Simulation summary

B2GP-PLYP-D3(BJ)//ωB97X-D3(BJ) run on gas-phase ion-pair formation e⁻ + Ta(tBu)F4 → Ta(tBu)F3⁺ (rearranged) + F⁻ + e⁻ (remark: not checked against measurements) finished: reaction threshold energy from thermochemistry at 0 K = 9.21 eV
ωB97M-V//ωB97X-D3(BJ) run on NH2⁻ formation from gaseous MoO(NH2)2 by electron-induced ion-pair dissociation, leaving MoO(NH2)⁺ (remark: not checked against measurements; a ground state's spin is unsure) finished: reaction threshold energy from thermochemistry at 0 K = 10.57 eV
PBE0-D3(BJ)//ωB97X-D3(BJ) run on gas-phase dissociative ionization e⁻ + SiH2(OMe)2 → SiH(OMe)2⁺ + H + 2 e⁻ (remark: not checked against measurements) finished: reaction threshold energy from thermochemistry at 0 K = 10.26 eV
PBE0-D3(BJ)//ωB97X-D3(BJ) run on gas-phase dissociative ionization e⁻ + Ru(acac)2(CO)2 → Ru(acac)2(CO) + CO⁺ + 2 e⁻, acac: acetylacetonato (remark: not checked against measurements) finished: reaction threshold energy from thermochemistry at 0 K = 15.74 eV
ωB97M-V//ωB97X-D3(BJ) run on gas-phase dissociative electron attachment e⁻ + Se(OEt)2 → Se(OEt)⁻ + OEt (remark: not checked against measurements; a structure keeps a stray imaginary mode) finished: reaction threshold energy from thermochemistry at 0 K = 0.52 eV
B2GP-PLYP-D3(BJ)//ωB97X-D3(BJ) run on gas-phase DEA pathway from Mo(SiH3)F5 to the fragment anion SiH3⁻ and its neutral counterpart MoF5 (remark: not checked against measurements) finished: reaction threshold energy from thermochemistry at 0 K = -0.23 eV
B2GP-PLYP-D3(BJ)//ωB97X-D3(BJ) run on gas-phase dissociative electron attachment e⁻ + AlH2(SMe) → AlH(SMe) + H⁻ (remark: not checked against measurements) finished: reaction threshold energy from thermochemistry at 0 K = 2.97 eV
ωB97M-V//ωB97X-D3(BJ) run on gas-phase dissociative ionization e⁻ + SeMeCl → SeCl⁺ + CH3 + 2 e⁻ (remark: not checked against measurements) finished: reaction threshold energy from thermochemistry at 0 K = 11.92 eV
r2SCAN-D4//ωB97X-D3(BJ) run on electron-attachment-induced cleavage of vapor-phase BH2(NH3) into neutral BH(NH3) and the atomic hydrogen anion (remark: not checked against measurements; a ground state's spin is unsure) finished: reaction threshold energy from thermochemistry at 0 K = 3.51 eV
PBE0-D3(BJ)//ωB97X-D3(BJ) run on gas-phase dissociative electron attachment e⁻ + MeCHO → CH3CO + H⁻, parent molecule: acetaldehyde (remark: not checked against measurements) finished: reaction threshold energy from thermochemistry at 0 K = 3.07 eV
CCSD(T)//ωB97X-D3(BJ) run on NH2⁻ formation from gaseous VO(NH2)3 by electron-induced ion-pair dissociation, leaving VO(NH2)2⁺ (remark: not checked against measurements; some of this molecule's thresholds have a large triples correction) finished: reaction threshold energy from thermochemistry at 0 K = 10.22 eV
ωB97M-V//ωB97X-D3(BJ) run on the gas-phase dissociative electron attachment e⁻ + GaH2 → GaH + H⁻ (remark: not checked against measurements) finished: reaction threshold energy from thermochemistry at 0 K = 0.86 eV